Simulation summary

vdW-DF-cx gives orthorhombic YRhIn2 (space group Cmcm) (remark: doubtful: it includes the strain energy of another functional's geometry) an enthalpy of formation of -0.62 eV per atom. PBEsol predicts that tetragonal NiCu3 (space group I4/mmm) has a volume per atom of 11.0 Å^3/atom. rev-vdW-DF2 predicts that Hf4S2Se5Te (space group P3m1) has a volume per atom of 24.7 Å^3/atom. HSEsol gives tetragonal MnFeNi4GaSi (space group P4mm) ((2,2) superlattice) a net magnetization of 1.12 μB per atom. r2SCAN predicts that cubic Zr6CdIn (space group F4_132) ((2,2) superlattice) has a mass per unit volume of 7.216 g/cc, a mean distance to the closest neighbouring atom of 2.897 Å, a lattice parameter a of 11.26 Å, an avg. distance from In to its 12 NNs of 3.152 Å and an avg. distance from Cd to its 12 NNs of 3.141 Å. PBEsol+DMFT gives hexagonal NbSe (space group P-6m2) a largest persistent d-electron local moment in the paramagnet of 0.154 Bohr magnetons, a largest instantaneous d-shell magnetic moment of 1.753 Bohr magnetons and a quasi-particle mass in units of the bare band mass of 1.142. r2SCAN gives orthorhombic V2IrRh (space group Cmmm) ((2,2) superlattice) an avg. distance from Rh to its 13 NNs of 2.722 Å. r2SCAN gives YAsTe (space group Pnma) a lattice parameter a of 18.40 Å, a b lattice parameter of 4.052 Å, a c-axis length of 4.129 Å, a mass per unit volume of 6.286 g/cc, a mean distance to the closest neighbouring atom of 2.897 Å and an avg. distance from Y to its 9 NNs of 3.144 Å. PBEsol gives monoclinic ordered YSn0.5Ge0.5 (space group C2/m) ((4,4) superlattice) a volume per atom of 24.3 Å^3/atom. TM predicts that B2 PdAl has a volume per atom of 14.1 Å^3/atom. SCAN gives tetragonal ordered SrSi0.5Ge0.5O3 (space group P4/mmm) ((1,1) superlattice) an electron band mass of 0.26 m_0. HSE06 gives TmPtSb (space group F-43m) (remark: doubtful: the run may have ended in a false, metastable or unconverged electronic or spin state) a theoretical bandgap of 0.00 eV. PBEsol gives trigonal CuNi (space group P-3m1) ((4,4) superlattice) a volume per atom of 10.9 Å^3/atom. vdW-DF-cx gives tetragonal Sc2VPO8 (space group I-4m2) ((1,1) superlattice) (remark: doubtful: it includes the strain energy of another functional's geometry) an enthalpy of formation of -3.09 eV per atom. PET-OMat-S (machine-learned potential) predicts that orthorhombic MnCo3Ga2 (space group Cmmm) has a volume per atom of 11.9 Å^3/atom. r2SCAN predicts that monoclinic OsRuAl4 (space group P2_1/c) ((2,2) superlattice) has a volume per atom of 13.9 Å^3/atom. HISS gives Ti2Rh (space group C2/m) a volume per atom of 15.4 Å^3/atom. r2SCAN gives rhombohedral RbEuO2 (space group R-3m) an enthalpy of formation of -2.58 eV per atom. PBEsol predicts that hexagonal LiTaO2 (space group P6_3/mmc) has a mean electronic dielectric constant ε∞ of 7.718 and a polarization-averaged long-wavelength refractive index of 2.778. MACE-MPA-0 (machine-learned potential) predicts that La2FeRuGe2 (space group P21/m) (2 + 2 superlattice) has a volume per atom of 21.7 Å^3/atom. r2SCAN+D3(BJ) predicts that rhombohedral NbMoSe4 (space group R3m) ((1,1) superlattice) has a volume per atom of 21.0 Å^3/atom. PET-MAD-S 1.6 (machine-learned potential) gives tetragonal Ba2HFI2 (space group P-4m2) ((1,1) superlattice) a modulus of rigidity (Hill average) of 15.68 GPa, an isotropic Young's modulus in the Voigt–Reuss–Hill (VRH) scheme of 39.52 GPa, a Γ-point frequency of the computational cell's topmost phonon branch of 759.5 cm⁻¹, a polycrystalline Poisson's ratio ν (Hill average) of 0.261, a polycrystalline longitudinal sound velocity of 3.043 km/s and a transverse wave speed cT in a polycrystalline solid of 1.732 km/s. HSE06+BSE gives monoclinic CaMgSn2O6 (space group C2/m) ((2,2) superlattice) a 589 nm refractive index with excitonic contributions included of 2.004. r2SCAN predicts that hexagonal Ni4BC (space group P-6m2) ((1,1) superlattice) has a volume per atom of 9.1 Å^3/atom.